Computed values

| formula | symmetry | method | remark | electronic thermal conductivity κ_e at room temperature estimated using the Wiedemann-Franz law [W/m·K] | B/G ratio | compressional wave velocity [km s⁻¹] | shear wave velocity [km s⁻¹] | average sound velocity [km s⁻¹] | T_D [K] | lower limit of lattice thermal conductivity [W/m·K] |
|---|---|---|---|---|---|---|---|---|---|---|
| Ti2V2N3 | C2/m | DFT (r2SCAN) | metallic, and in good metals electrons carry most of the heat | 10 | 1.91 | 8.38 | 4.66 | 5.18 | 713 | 2.1 |
| MgPt2Ga | P4/mmm | DFT (r2SCAN) | metallic, and in good metals electrons carry most of the heat | 120 | 2.30 | 4.48 | 2.35 | 2.63 | 318 | 0.84 |
| Ti4C2SeS | P-6m2 | DFT (r2SCAN) | metallic, and in good metals electrons carry most of the heat | 36 | 1.35 | 8.26 | 5.04 | 5.57 | 706 | 1.9 |
| SrMgCuSi2 | I-4m2 | DFT (r2SCAN) | metallic, and in good metals electrons carry most of the heat | 59 | 1.35 | 5.93 | 3.62 | 3.99 | 440 | 1.0 |
| Pd2PtAu | P4/mmm | DFT (r2SCAN) | metallic, and in good metals electrons carry most of the heat | 100 | 3.64 | 4.06 | 1.82 | 2.05 | 244 | 0.69 |
| SrAg2GeSi | I4mm | DFT (r2SCAN) | metallic, and in good metals electrons carry most of the heat | 64 | 1.77 | 4.47 | 2.54 | 2.82 | 305 | 0.70 |
| ZrNi2P2 | I4/mmm | DFT (r2SCAN) | metallic, and in good metals electrons carry most of the heat | 17 | 2.91 | 6.29 | 3.05 | 3.43 | 435 | 1.3 |
| TiRu5Al4 | P4/mmm | DFT (r2SCAN) | metallic, and in good metals electrons carry most of the heat | 59 | 1.98 | 6.78 | 3.73 | 4.15 | 519 | 1.4 |
| Sc3O | R-3c | DFT (r2SCAN) | metallic, and in good metals electrons carry most of the heat | 7.6 | 2.18 | 6.51 | 3.47 | 3.88 | 443 | 1.1 |
| Ti3VC2Sb2 | P3m1 | DFT (r2SCAN) | metallic, and in good metals electrons carry most of the heat | 32 | 1.95 | 6.24 | 3.44 | 3.84 | 468 | 1.2 |
| Ti2O | Cmcm | DFT (r2SCAN) | metallic, and in good metals electrons carry most of the heat | 24 | 1.87 | 7.88 | 4.41 | 4.91 | 638 | 1.8 |
| Ta2V3Si | P6_3/mmc | DFT (r2SCAN) | metallic, and in good metals electrons carry most of the heat | 9.9 | 2.72 | 5.47 | 2.71 | 3.05 | 372 | 1.0 |
| Ca6Mg2O | Fm-3m | DFT (r2SCAN) | metallic, and in good metals electrons carry most of the heat | 21 | 2.21 | 5.02 | 2.67 | 2.98 | 286 | 0.60 |
| LaCoIrGe2 | I-4m2 | DFT (r2SCAN) | metallic, and in good metals electrons carry most of the heat | 39 | 2.04 | 4.45 | 2.43 | 2.71 | 306 | 0.75 |
| TaW6Mo | P4/mmm | DFT (r2SCAN) | metallic, and in good metals electrons carry most of the heat | 130 | 2.09 | 5.25 | 2.83 | 3.16 | 373 | 0.95 |
| Ta3AlC2 | P63/mmc | DFT (r2SCAN) | metallic, and in good metals electrons carry most of the heat | 28 | 1.40 | 6.11 | 3.70 | 4.09 | 515 | 1.3 |